DFT results

When SrFeSbO₆ (101̄2) in P312, #149 is calculated with DFT (r2SCAN) (remark: may be polar), the specific surface energy is 1.08 J m⁻². We ran r2SCAN with the gap of HSE06, with independent particles on Sr3Ta2O8 in C2/c and found that its max. principal optical refractive index extrapolated to zero photon energy is 1.89 and its effective single-oscillator energy is 10.1 eV.